Compound, Case, Functional, Remark, TS bond length of the new Zr-O bond [angstrom], TS bond length of the new Cl-Ga bond [angstrom], TS bond length of the scissile Zr-Cl bond [angstrom]
unpassivated a-InGaZnO₄ surface, "reaction ZrCl4 → ZrCl3* + Cl* (dissociative adsorption), 1.16 nm² cell", r²SCAN+rVV10, one patch of a glass that a learned potential made, 2.00, 2.73, 3.25